- bare Mo(110), surface Mo atom (bonded to 10 Mo, and to 2 C of the adsorbate; 0.1 Å above the adsorbate-free surface's top heavy atom; one of 2 alike) beside intact adsorbed (benzene)(1,3-cyclohexadiene)ruthenium, coverage 0.89 per nm²: r2SCAN on r2SCAN+rVV10 geometries (remark: partly dissociated, with a bond stretched by over 18%) Bader effective charge of molybdenum in the ground state 0.24 e, Bader charge of Mo with the core hole (hole charge included) -0.23 e, full span of initial-state Mo 3d5/2 XPS shifts within the set of like atoms (highest − lowest) 0.20 eV
- Ir(111), with a quarter layer of O in fcc hollows (2×2), Mo atom (bonded to O and 4 Cl, and to O of the surface) of intact adsorbed MoOCl4, coverage 0.98 per nm²: r2SCAN on r2SCAN+rVV10 geometries (remark: at best metastable, as a reacted form is lower) Bader effective charge of molybdenum in the ground state 2.15 e, Bader charge of Mo with the core hole (hole charge included) 1.70 e, Bader electrons gained by the adsorbate upon core-hole creation (overestimates the charge transfer) 1.15